DFT results

SiGe (#186), (11-20) biaxial strain, ε = -4.5%
functional: PBEsol
lattice constant a: 3.824 Å
lattice constant c: 12.30 Å
density: 4.136 g/cm³
mean distance to the nearest neighbour: 2.334 Å
shortest distance from Si to its first shell of neighbours: 2.324 Å
longest distance from Si to its first shell of neighbours: 2.358 Å